hydrolysis of the Si-Si bond in Si(OH)3-SiH2F (a cluster model of silicon) in aqueous solution, extra explicit H2O: 3, medium: pure water, mechanism: associative; r2SCAN-D4/SMD//B3LYP-D4 (remark: this method missed its lab check); G(reactant complex) − G(separated reactants) at 25 °C 6.3 kJ mol⁻¹; Gibbs energy of activation Δ‡G for TS1 measured from the isolated reactants (formation of the Si-O bond, 25 °C) 47.5 kJ mol⁻¹; G(first intermediate, adduct) − G(separated reactants) at 25 °C 40.0 kJ mol⁻¹; G(TS2) − G(separated reactants) for Si–Si cleavage with H transfer at 25 °C 91.7 kJ mol⁻¹; ΔG of the second intermediate vs. separated reactants (bond broken, new group bound to the center, 25 °C) 57.3 kJ mol⁻¹; free energy at 25 °C of the third activated complex (3 hydrogen transfers) with the separated reactants taken as zero 49.1 kJ mol⁻¹